La₅Ni₂Sn (No. 140) was studied in DFT (r2SCAN), where its average atomic basin volume of lanthanum from Bader analysis equals 27.2 Å³, its average atomic basin volume of nickel from Bader analysis equals 25.1 Å³ and its average atomic basin volume of tin from Bader analysis equals 41.5 Å³.

Within DFT (r2SCAN), TaNb6Ni6 (R-3m) is found to have a site-projected magnetic moment of Ni of 0.21 μ_B.

Within DFT (r2SCAN), Sc₄Mg₃Co (No. 123) is found to have a saturation magnetic polarisation Js of 0.064 T and a spin polarization at the Fermi level of 32 %.

ordered Zr₀.₇₅Ti₀.₂₅Fe₂ (No. 160) was studied in DFT (r2SCAN) (remark: metallic, and in good metals electrons carry most of the heat), where its Pugh's ratio B/G equals 1.62, its vl equals 5.86 km/s, its shear-wave speed cs equals 3.41 km/s, its mean acoustic wave velocity equals 3.79 km/s, its characteristic Debye temperature Θ equals 462 K and its κL,min equals 1.2 W/m-K.